First-principles data

Within r²SCAN, monoclinic Mg7Nb18O36 (Pm, #6) is found to have a shear modulus of 87 GPa and a Young's modulus of 215 GPa.
Within r2SCAN+rVV10, orthorhombic Ba4GeTe2 (Pbam, #55) is found to have a shear modulus of 13 GPa and a Young's modulus of 34 GPa.
monoclinic Cs3K2Ti8O18 (Pm, #6) was studied in r²SCAN, where its shear modulus equals 24 GPa and its Young's modulus equals 60 GPa.
Within r²SCAN, rhombohedral Ni2GaGeSi2 (R3m, #160) is found to have a shear modulus of 62 GPa and a Young's modulus of 162 GPa.
Within r2SCAN+rVV10, trigonal NiAuIn3 (P3m1, #156) is found to have a shear modulus of 34 GPa and a Young's modulus of 91 GPa.
Within r2SCAN+rVV10, orthorhombic Ca2ZnAs2 (Cmc2_1, #36) is found to have a shear modulus of 34 GPa and a Young's modulus of 85 GPa.
orthorhombic Cs3Li2CuTe3 (Cmme, #67) was studied in r2SCAN+rVV10, where its shear modulus equals 7 GPa and its Young's modulus equals 19 GPa.
monoclinic K4Hf3Ti9N16 (Pm, #6) was studied in r²SCAN, where its shear modulus equals 109 GPa and its Young's modulus equals 270 GPa.